First-principles data

With HISS, we obtain for an N vacancy with added F near the interface of Si₃N₄ on the polar faces of GaN (5.1 Å inside the a-Si₃N₄ layer, measured from interface 1 with the Ga-face (0001) of GaN) (remark: one site in one model; includes a wider rearrangement of the stack; the carrier is trapped on other atoms nearby; not checked against measurements) a binding energy (positive if bound) relative to a free F atom (charge +2 before and after) of 4.93 eV. Calculations on Sn on In's site with added F near the interface of amorphous HfO2 on amorphous In2O3 (3.0 Å into the amorphous In2O3 from interface 1) with HISS (remark: one site in one model; not checked against measurements) yield a binding energy (positive if bound) relative to a free F atom (charge +1 before and after) of 2.18 eV and a binding energy (positive if bound) relative to a free F atom (Fermi level at the CBM of amorphous In2O3) of 3.77 eV.